Calculated properties

1. CsKAl2Te4 in C2: PET-OMAD-S (machine-learned potential) (remark: doubtful: the cell and its end members may not have kept one structure) E_mix (ref. CsAlTe2 and KAlTe2, both C2/c) 9.965 meV per atom